DFT results

| crystal | symmetry | functional | volume [Å^3/atom] |
|---|---|---|---|
| CaMn3Ni4O8 | R-3m | r2SCAN meta-GGA | 10.1 |
| Br2NbSeTe | C2/m | r2SCAN+rVV10 | 27.5 |
| Ac2Rb2S3Se | Pm | r2SCAN+rVV10 | 33.3 |
| PtScSi | I41md | r2SCAN meta-GGA | 18.1 |
| PuBC | Cmcm | DFT (PBE) | 12.3 |
| I2Li2SnTe | I4/mmm | r2SCAN+rVV10 | 29.2 |
| Li6SmRh | P4mm | r2SCAN meta-GGA | 20.9 |
| Cs3F6La | P21/c | DFT (PBE) | 26.6 |
| I2RuS2Ti | Imm2 | r2SCAN+rVV10 | 23.9 |
| Cs2HfS3 | Cmcm | r2SCANh | 33.6 |
| BeGeO4Sr | Cc | HSE06 hybrid DFT | 12.7 |
| Cr2Si6W | I4/mmm | r2SCAN meta-GGA | 12.3 |